Computed values

Calculations on cubic strontium chloride (ε_biax = +2% in the (001) plane) with PBEsol yield a mean electron mass of 0.38 m_e.

With PBEsol, we obtain for Sn₂GeSi₃N₈ (space group Pm) a mean electron mass of 0.32 m_e.

With PBE, we obtain for Sr2AlSbO6 (space group Fm-3m) a mean electron mass of 0.28 m_e.

With PBE, we obtain for Mg₃ZnO₄ (magnesium zinc oxide) (space group R3̄m) (pressure: 6 GPa) a mean electron mass of 0.32 m_e.

With PBEsol, we obtain for Cd3S2Se (space group P3m1) a mean electron mass of 0.09 m_e.

With LDA, we obtain for GeSi₄ (space group R3m) (uniaxial strain ∥ [0001]: +2%) a mean electron mass of 0.27 m_e.

Calculations on La4Y2O9 (space group C2/m) with PBEsol yield a mean electron mass of 1.22 m_e.

Calculations on TiSi₂C₃ (space group P6₃mc) with PBEsol+SOC yield a mean electron mass of 0.92 m_e.

With LDA, we obtain for BaSrZr2O6 (space group Pmm2) (-1.5% uniaxial strain along [001]) a mean electron mass of 0.50 m_e.

With PBE, we obtain for an atomically thin sheet of As₄Se₃S₃ (ε_xx = +4%, other strain components zero, x ∥ shortest lattice vector) a mean electron mass of 0.94 m_e.

With PBEsol, we obtain for LiC (lithium carbide) (space group Immm) a mean electron mass of 0.57 m_e.

Calculations on yttrium tantalate (YTaO₄) (space group Cmmm) with WC (remark: doubtful) yield a mean electron mass of 0.85 m_e.

With PBEsol, we obtain for Sr₂KAsCl₂ (space group P6̄m2) a mean electron mass of 0.25 m_e.

With BLYP+D3, we obtain for CdMgCl₄ (cadmium magnesium chloride) (space group C2/m) a mean electron mass of 0.47 m_e.

With r2SCAN, we obtain for ZrHfGe₂O₈ (space group I4̄m2) a mean electron mass of 0.50 m_e.

Calculations on magnesium chloride (MgCl₂) (space group P4₂/mnm) (ε_biax = -2% in the (001) plane) with PBE yield a mean electron mass of 0.37 m_e.